Calculations on the solution-phase exchange [Ge(C2H3O2)(OH)4]⁻ + C2H4O2 ⇄ [Ge(C2H3O2)2(OH)3]⁻ + H2O (solvent: water) (ligand, in any protonation state: acetate) with r2SCAN-D4/SMD//B3LYP-D4 with 12 explicit outer waters (remark: not checked against measurements, and ωB97M-V/SMD's mean absolute error on binding constants is 2.5 log units) yield a log K at 25 °C of 0.1.
With PBEsol on HSE06 geometries, we obtain for a complex of an O vacancy defect and N on the O site (VO–NO) in zircon-type ZrSiO4 (spin-1/2 center with charge +2, near-Cs symmetry) a total net spin on nitrogen atoms of 0.79 electrons, a total net spin on oxygen atoms of 0.21 electrons, a total net spin on silicon atoms of 0.01 electrons and a total net spin on zirconium atoms of -0.02 electrons.
Calculations on perovskite BaZrO3 with 1 Zn for Zr and 2 La for Ba in 8 formula units (lowest arrangement found, stress-free, space group P1, pseudocubic axes a ≤ b ≤ c) with LDA (remark: not checked against measurements; the cell is polar, so this may be a frozen ferroelectric's response; includes local shifts around the defects) yield an ionic polarisation (point-charge model, formal valences) of 7.0 μC cm⁻².
With rev-vdW-DF2, we obtain for the reaction Ru(chd)(CO)3* → Ru(chd)(CO)2* + CO* on Al-terminated RuAl(100) precovered with 22.3 Ru per nm² (1.61 nm² cell, chd: 1,3-cyclohexadiene) (remark: this method missed its lab check on clean surfaces' barriers; the surface itself rearranges; the layer rearranges into a higher form than its reference, and a lower one may exist; an adsorbate's ring lies on the surface, and has nearly left its metal; it may split as it lands; the barrier may be too high, as the path starts above the reactants' lowest state; the search may have missed a lower arrangement of the layer) an E_TS − E_IS, with the adsorbed reactant as initial state of 0.50 eV.
With B3LYP-D4/C-PCM with no outer waters, we obtain for [Co(C2H8N2)(OH)(H2O)3]²⁺ in aqueous solution (octahedral, singlet, ligand bound by 2 amine N; ligand, in any protonation state: ethylenediamine) a largest harmonic wavenumber of 3800 cm-1.
With r2SCAN on HSE06 geometries, we obtain for a complex of Ge on the Y site and Ca on the Y site (GeY–CaY) in cubic Y2O3 (charge +2, spin 1, on the Y site with 6 O at a mean 2.28 Å and the Y site with 6 O at a mean 2.28 Å, about C1 symmetry, nucleus: O with 3 Y at 2.25 to 2.35 Å, 4.65 Å from the atom with the most spin) (remark: in a test radical the isotropic part was over 25% off the all-electron value) a ¹⁷O hyperfine coupling (A_xx + A_yy + A_zz)/3 of -42.9 MHz and an anisotropic ¹⁷O hyperfine coupling constant b (A∥ = a + 2b) of -55.6 MHz.
Calculations on Si2H6* dissociation to 2 SiH3* on the Si-terminated (112) surface of tetragonal MoSi2 with 16.9 F adatoms per nm² (lateral cell area: 1.24 nm²) with optB88-vdW//rev-vdW-DF2 (remark: the same calculation in rev-vdW-DF2 missed its lab check on clean surfaces' barriers; the layer has a lower arrangement that the search missed; the surface itself rearranges; the layer rearranges into a higher form than its reference, and a lower one may exist; may include a further rebuilding of the surface; only an estimate, as no saddle converged) yield a transition-state energy relative to the gas-phase reactant of 3.34 eV.
With r2SCAN with HSE06 band edges, we obtain for Ru on In's site in InAl3As4 (P-43m) (an ordered alloy, in the growth that favours it most, with chemical potentials relative to the elements of -0.6 eV for Ru and -0.41 eV for In) (remark: not checked against measurements) a formation energy at the VBM for charge state +2 of 2.12 eV, a formation energy at the VBM for charge state +1 of 1.73 eV, a formation energy at the VBM for charge state 0 of 2.66 eV, a formation energy at the VBM for charge state -1 of 4.21 eV, a formation energy at the VBM for charge state -2 of 6.10 eV and a formation energy with the Fermi level at midgap of 2.66 eV.
With HISS, we obtain for the oxygen vacancy near the interface between Al2O3 and In-terminated InAs(001) (0.4 Å into the amorphous Al2O3 from interface 1, the upper cation-terminated (001) face of InAs against Al2O3, total charge +1, reaction: H in the O vacancy → the vacancy + H on a nearby anion) (remark: one path at one site in one model; an end point may not be fully relaxed; not checked against measurements) a forward activation energy of 1.81 eV, a reverse activation energy of 1.18 eV and a total-energy change from initial to final state of 0.63 eV.
With r2SCAN-D4//ωB97X-D3(BJ), we obtain for gaseous Nb(O)Et3 (name: triethyloxoniobium) (remark: not checked against measurements) an IP_vert of 8.70 eV, an adiabatic ionisation energy to the rearranged cation of 7.66 eV, a vertical electron affinity (VEA) of 0.10 eV, an AEA of 0.51 eV and a first VDE of the corresponding monoanion of 0.94 eV.
With PW6B95-D3(BJ)//ωB97X-D3(BJ), we obtain for the gas-phase ligand transfer Zr(N(CH3)2)4 + AlH3 -> ZrH(N(CH3)2)3 + AlH2(N(CH3)2) (remark: not checked against measurements) an enthalpy change from reactants to products at 298 K of -6.4 kJ mol⁻¹.
With r²SCAN, we obtain for a complex of a H interstitial defect and N on the O site (H_i–N_O) in cuprite Cu2O (charge 0, Cs symmetry, local vibrational mode: the highest of 5, mainly a stretch of N-H) (remark: the structure may be metastable in r2SCAN) a H→D isotope shift of the defect's harmonic vibrational frequency of -804.0 cm-1, a ratio of harmonic wavenumbers before and after replacing the H atom in the defect with deuterium of 1.369 and a harmonic ¹⁴N → ¹⁵N isotope shift for the defect N atom of -6.4 cm-1.
With r2SCAN+rVV10, we obtain for a t-HfO2 (001) slab in vacuum (P42/nmc, 6 cation layers) (hkl for a 3.6 × 3.6 × 5.2 Å cell, 1 O_ads (peroxo) per 25 Å² cell per side) (remark: not checked against measurements; the bare film is only metastable; it may have no barrier to the lower form; only metastable) an oxygen adsorption energy E_ads per adatom in the peroxo configuration, with respect to the clean film and O2 (exothermic if negative) of -0.046 eV and a shift in bulk-based ionization potential from the bare-slab value (averaged over both surfaces) of -0.07 eV.
Calculations on Pd on Sc's site in cubic Sc2O3 (Ia-3) (on the 8a site with 6 O neighbours at a mean 2.12 Å) with r2SCAN with HSE06 band edges (remark: a further charge may be stable) yield a highest stable charge state of 1 e and a minimum stable charge state of -3 e.
Calculations on an O atom (bonded to 3 Zr at 2.07 to 2.15 Å; 2.0 Å from the defect's centre; 3.9 Å into the amorphous ZrO2 from the interface) at an O vacancy (charge +2; 5.7 Å into the amorphous ZrO2 from the interface) in a stack of a-ZrO2-coated a-Al2O3 with PBEsol ΔSCF on HSE06 geometries (remark: atoms' shifts narrowly missed their lab check; one small model of the interface; includes a wider rearrangement of the stack) yield an O 1s binding energy shift with respect to the same atom without the defect of 1.08 eV, an initial-state contribution to the O 1s core-level shift relative to the same atom without the defect of 1.08 eV and a final-state contribution to the O 1s core-level shift relative to the same atom without the defect of 0.00 eV.
Calculations on Hg on the Ge site (HgGe) in rutile GeO2 (charge 0, spin 1, about D2h symmetry, nucleus: O with 2 Ge at 1.84 to 1.87 Å and 1 Hg at 2.08 Å, 2.08 Å from the atom with the most spin, mean of 4 alike) with HSE06 yield a ¹⁷O principal hyperfine coupling constant (smallest in magnitude) of -11.4 MHz, an intermediate-magnitude principal value of the ¹⁷O hyperfine tensor of -11.8 MHz, a principal component of A(¹⁷O) with the largest absolute value of -72.6 MHz and an A_iso^core(¹⁷O) of 16.8 MHz.
With HSE06, we obtain for Ir on the Be site (IrBe) in wurtzite BeO (remark: spin-orbit coupling matters here, and is left out; less sure for a partly filled d or f shell; the host's gap may be too narrow) a charge-state transition level (3+/2+) referenced to the VBM of 0.84 eV, a charge-state transition level (3+/2+) under the CBM of 8.72 eV, a charge-state transition level (2+/+) referenced to the VBM of 2.18 eV, a charge-state transition level (2+/+) under the CBM of 7.39 eV, a charge-state transition level (+/0) referenced to the VBM of 3.97 eV and a charge-state transition level (+/0) under the CBM of 5.59 eV.
Calculations on the P adatom on the (100) surface of Cu (No. 225) (bulk-terminated stepped (9 -1 1) surface, step edge along [011], terrace width 11.4 Å, one P per 7.6 Å of step length, step site coordinated to 2 Cu at the foot of the step, 2 Cu on the terrace and 1 Cu at the step edge) with PBEsol (remark: converged only to about 0.04 eV) yield a ΔΦ relative to the clean surface of 0.11 eV.
Calculations on the Co_6 cluster on α-cristobalite SiO2(101) (4.9 Si-H/nm²) with r2SCAN+rVV10 (remark: this method missed its lab check; reactions weren't searched for, so a lower one may exist) yield a relative energy of the surface-bond-cleaving geometry versus the lowest-lying intact geometry of -1.09 eV.
Calculations on the recoil ejection of Mo from the surface of monolayer of MoS2, then modified (S replaced by 2 O: 5.7 per nm²) (outward normal kick, Mo site with 3 Mo-S and 3 Mo-O bonds to the surface, 3.67 Å down from the uppermost atom, 1.40 nm² surface cell at 0 K) with PBEsol on r2SCAN geometries (remark: not checked against measurements) yield an energy required to fully detach neutral Mo without re-optimisation of any atomic positions of 14.55 eV.
Calculations on the reaction InCl(g) → InCl* (adsorption of a growth species) on clean GaAs(001)(2×4)-β2 (lateral cell area of 2.55 nm²) with rev-vdW-DF2//r2SCAN+rVV10 (remark: not checked against measurements) yield an energy of the adsorbed system relative to the separated surface and adsorbate of -1.36 eV.
With PW6B95-D3(BJ)//ωB97X-D3(BJ), we obtain for the pre-reactive complex for the protonolysis reaction NbCl5 + CH3CH2OH → Nb(CH3CH2O)Cl4 + HCl in the gas phase (spin multiplicity 1) (remark: not checked against measurements) a H(298 K) − ΣH(free reactants, 298 K) of -79.2 kJ mol⁻¹.
With B3LYP-D4/C-PCM, we obtain for the second transition state in the aqueous cleavage of the In-O bond of InCl2(H2O)-OIn(OH)2(H2O) (a cluster model of In2O3) by HF with H3O⁺ (3 further explicit waters, etchant at 1 mol/L, its parts already together, a path on which the metal first binds the new group; at this point: In-O breaks) a r(In–O_leaving) of 3.079 Å and a magnitude of the imaginary wavenumber of 84 cm-1.
With binary-encounter-Bethe (BEB) theory on G0W0 levels//ωB97X-D3(BJ), we obtain for gaseous SnMe2Br (name: bromodimethyltin) (remark: not checked against measurements) an electron-impact TICS at 70 eV of 15.4 Å², an electron-impact TICS at 100 eV of 14.4 Å², an electron-impact TICS at 200 eV of 10.7 Å², an electron-impact TICS at 500 eV of 5.99 Å² and an electron-impact TICS at 1000 eV of 3.56 Å².
With PBEsol on HSE06 geometries, we obtain for a complex of N on the O site and Ag on the Zn site (NO–AgZn) in wurtzite ZnO (charge +3, spin 1/2, about Cs symmetry, nucleus: O with 4 Zn at 1.98 to 2.01 Å, 4.82 Å from the atom with the most spin) a ¹⁷O hyperfine coupling (A_xx + A_yy + A_zz)/3 of 2.22 MHz, an anisotropic ¹⁷O hyperfine coupling constant b (A∥ = a + 2b) of 0.92 MHz, a nuclear quadrupole coupling constant of ¹⁷O of 0.96 MHz and a spin-up minus spin-down electron count in the atom's Voronoi cell of -0.006 electrons.
With PBE0-D3(BJ)//ωB97X-D3(BJ), we obtain for the gas-phase dissociation MoO2(NH2)(iPr-amd) → MoO(NH2)(iPr-amd) + O (iPr-amd: N,N'-diisopropylacetamidinato) (remark: not checked against measurements) a bond strength (BDE, 0 K) of 5.66 eV.
Calculations on perovskite-phase BaTiO3 with 1 scandium and 1 niobium co-substituted for titanium in every 8 formula units (most stable of the configurations tested, unstressed, monoclinic Cm) with r2SCAN+rVV10 (remark: not checked against measurements) yield an effective coordination number (ECoN) of Ti of 5, a largest titanium shift from the ideal position of 0.20 Å, a mean bond distance around Nb of 1.990 Å, a min. Nb bond length of 1.947 Å, an effective coordination number (ECoN) of Nb of 5.9 and a largest niobium shift from the ideal position of 0.08 Å.
With DD-PBE0 on HSE06 geometries, we obtain for a complex of an O vacancy defect and Si on the Zr site (VO–SiZr) in baddeleyite (ZrO2) (-1 charge state, spin-1/2, at the O site with 3 Zr neighbors at an average distance of 2.09 Å, near-C1 symmetry) a total net spin on oxygen atoms of 0.25 electrons, a total net spin on silicon atoms of 0.48 electrons and a total net spin on zirconium atoms of 0.27 electrons.
Calculations on ligand exchange between Nb(CH3O)5 and SiH3N(CH3)2 to give Nb(N(CH3)2)(CH3O)4 and SiH3OCH3 in the gas phase with PBE0-D3(BJ)//ωB97X-D3(BJ) (remark: not checked against measurements) yield an enthalpy change from reactants to products at 298 K of 7.4 kJ mol⁻¹.
With LAK on r2SCAN geometries, we obtain for Si3Ge (P-4m2) with Sn on 1.04% of the Si sites (3.8×10²⁰ cm⁻³) (ordered alloy, periodic array of neutral dopants, site beside 2 Si and 2 Ge, at the undoped r2SCAN lattice, site symmetry mm2, no spin-orbit coupling) (remark: not checked against measurements; another form is close in energy, and other methods may prefer it) a change in VBM energy due to doping, with the host atom cores as reference of 0.024 eV, a band-unfolding weight of the VBM state of 98 %, a VBM weight on Sn of 2.5 %, a ΔE_C on doping (host-core aligned) of -0.001 eV, a Bloch spectral weight of the CB edge of 99 % and a proportion of the CBM wavefunction residing on Sn of 0.8 %.
Calculations on Re on the Ga site (ReGa) in β-Ga2O3 (No. 12) (charge +2, spin 1, on the Ga site with 6 O at a mean 2.00 Å, about C1 symmetry, nucleus: Ga with 6 O at 1.90 to 2.19 Å, 3.18 Å from the atom with the most spin) with r2SCAN on HSE06 geometries (remark: the isotropic part lacks core polarization; in a test radical the isotropic part was over 25% off the all-electron value) yield an isotropic hyperfine parameter a(⁶⁹Ga) of 57.3 MHz and a Ga-69 dipolar hyperfine constant A_dip (A∥ = A_iso + 2A_dip) of 1.70 MHz.
With PBEsol ΔSCF on HSE06+D3(BJ) geometries, we obtain for a Mo atom (bonded to 5 S at 2.36 to 2.38 Å; 2.4 Å from the defect's centre; 3.0 Å into the monolayer MoS2 from the other interface) at an S vacancy (charge 0; 1.6 Å into the monolayer MoS2 from the interface) in a stack of monolayer MoS2 capped with amorphous Al2O3 (remark: atoms' shifts narrowly missed their lab check; one small model of the interface) a Mo 3d binding energy shift with respect to the same atom without the defect of -0.12 eV, an initial-state contribution to the Mo 3d core-level shift relative to the same atom without the defect of -0.02 eV and a final-state contribution to the Mo 3d core-level shift relative to the same atom without the defect of -0.10 eV.